Computed values

DFT-r2SCAN run on KNaNb2O6 (space group R3, rhombohedral) finished: cell volume per atom = 12.7 Å³/atom
DFT-HSE06 run on GaAs finished: calculated electronic band gap = 1.28 eV [experiment: band gap 1.43 eV (bulk)]